L12 Ni3Sn (Pm-3m) (-1% biaxial strain in the (001) plane) was studied in optB88-vdW, where its mean Fermi velocity equals 1.434 10⁵ m/s.
Within MS0, CrS (P6_3/mmc) (remark: not the ground state) is found to have a mean Fermi velocity of 3.937 10⁵ m/s, a spin polarisation near the Fermi level of 33.47 % and a largest spin moment on one atom of 3.392 μB. Experiment gives CrS (C2/c) an ordered moment of 3.4 μB (for Cr, 77 K).
ZnIr2Ge (Fm-3m) was studied in DFT-HSE06 (remark: doubtful), where its mean Fermi velocity equals 5.147 10⁵ m/s.
Within DFT-r2SCAN, Mo2NiCo (P4/mmm) (at the lattice parameters of Mo2RhCo) (remark: doubtful) is found to have a mean Fermi velocity of 3.941 10⁵ m/s.
Within WC, PtPdCdIn (Pmmm) (remark: doubtful) is found to have a mean Fermi velocity of 7.616 10⁵ m/s.
YAgCuSn (F-43m) (on the lattice of YAgCuPb) was studied in rSCAN (remark: doubtful), where its mean Fermi velocity equals 8.568 10⁵ m/s.
Within DFT-PBEsol, TiNi2Pt (P4/mmm) (biaxial ε_∥ = +3%, (001) plane) is found to have a mean Fermi velocity of 1.672 10⁵ m/s, an energy relative to the unstrained cell of 21.59 meV/atom and a mean in-plane stress, positive in tension of 8.758 GPa.
AuCuIn2 (P-6m2) was studied in BEEF-vdW (remark: doubtful), where its mean Fermi velocity equals 9.509 10⁵ m/s.
Within r2SCAN+rVV10, IrCo3 (Pm-3m) is found to have a mean Fermi velocity of 4.011 10⁵ m/s and a largest spin moment on one atom of 2.072 μB.
Within PBEsol+SOC, BaGe2 (P6/mmm) (remark: doubtful) is found to have a mean Fermi velocity of 5.012 10⁵ m/s.
Within DFT-PBEsol, HfRu2Cu (P4/mmm) (at 12 GPa) (remark: doubtful) is found to have a mean Fermi velocity of 3.539 10⁵ m/s.
LiAg3 (Pm-3m) was studied in WC, where its mean Fermi velocity equals 9.766 10⁵ m/s.
Within DFT (LDA), ScRhPtSn (I-4m2) is found to have a mean Fermi velocity of 2.701 10⁵ m/s.
AuSnSb (F-43m) was studied in DFT-r2SCAN, where its mean Fermi velocity equals 6.594 10⁵ m/s.
α-Ta2C (P-3m1) was studied in DFT-PBEsol (remark: doubtful), where its mean Fermi velocity equals 4.062 10⁵ m/s.
Sr3Tl (P4/mmm) was studied in HSE12s, where its mean Fermi velocity equals 4.157 10⁵ m/s.
CaIn2Sb (P4/mmm) was studied in DFT-HSE06 (remark: doubtful), where its mean Fermi velocity equals 7.587 10⁵ m/s.
Within DFT-r2SCAN, CdSc2Zr (P4/mmm) (remark: doubtful) is found to have a mean Fermi velocity of 2.471 10⁵ m/s.
RuPd3 (Pm-3m) (at the lattice parameters of FePd3) was studied in LAK (remark: doubtful), where its mean Fermi velocity equals 3.363 10⁵ m/s.
Within TM, tetragonal TiRh (+3% uniaxial strain parallel to [001]) is found to have a mean Fermi velocity of 3.596 10⁵ m/s, an energy relative to the unstrained cell of 6.242 meV/atom and a uniaxial stress, positive in tension of 5.105 GPa.
Within DFT-r2SCAN, Ag2NiAu (P4/mmm) (external pressure of 4.5 GPa) is found to have a mean Fermi velocity of 5.124 10⁵ m/s.
B2 PdIn (biaxial ε_∥ = +3.6%, (110) plane) was studied in DFT-PBEsol (remark: doubtful), where its mean Fermi velocity equals 9.846 10⁵ m/s.
ZnTaNi2 (P4/mmm) was studied in DFT-HSE06 (remark: doubtful), where its mean Fermi velocity equals 5.257 10⁵ m/s.
PdSe (P6_3/mmc) was studied in DFT-HSE06 (remark: doubtful), where its mean Fermi velocity equals 5.591 10⁵ m/s.
ordered GaP0.5As0.5 (P4/mmm) (at the lattice parameters of In2PAs) was studied in r2SCAN+D3(BJ), where its mean Fermi velocity equals 6.676 10⁵ m/s.
Within DFT-HSE06, ZnBi2 (P-3m1) is found to have a mean Fermi velocity of 9.051 10⁵ m/s.
Within DFT-PBEsol, FePt2Ni (P4/mmm) (+0.5% uniaxial strain parallel to [100]) (remark: doubtful) is found to have a mean Fermi velocity of 3.101 10⁵ m/s.
ScBi (Pm-3m) was studied in DFT-HSE06 (remark: doubtful), where its mean Fermi velocity equals 3.939 10⁵ m/s.
Within DFT-r2SCAN, tetragonal CsO2 is found to have a mean Fermi velocity of 0.929 10⁵ m/s.
Within rSCAN, CoAg2Cu (P4/mmm) (at the lattice parameters of CoPt2Cu) (remark: doubtful) is found to have a mean Fermi velocity of 5.050 10⁵ m/s.
Sm2ZnSi (P4/mmm) was studied in DFT-PBEsol, where its mean Fermi velocity equals 0.625 10⁵ m/s, its spin polarisation near the Fermi level equals 88.33 % and its largest spin moment on one atom equals 5.445 μB.
Within TM, L12 PtCu3 (biaxial ε_∥ = +2%, (110) plane) (remark: doubtful) is found to have a mean Fermi velocity of 5.219 10⁵ m/s.